{"formula": "CaOsCuH6", "sg": "R3m", "xc": "r2SCAN", "heat of formation [eV/atom]": -0.13}
{"formula": "Ag1 Ge2 Li1 Te3", "sg": "No. 160", "case": "gap: HSE06, wavelength: 589, thickness: 500", "xc": "r2SCAN+rVV10 with independent particles and HSE06's gap", "IPA optical dielectric constant": 24.12}
{"formula": "L21 Cu2ZrAl", "xc": "r2SCAN", "theoretical density [g/cm3]": 6.82, "signed distance to the hull of all other phases (positive above) [meV atom⁻¹]": 7, "E_coh [eV/atom]": 4.66, "electronic DOS g(E_F) [per eV per atom]": 0.30}
{"formula": "O3 Sc2", "sg": "No. 167", "xc": "HSE06", "calculated minimum direct band gap [eV]": 6.21, "experiment": "O3 Sc2 (Ia-3): band gap = 6.0 eV (approximate)"}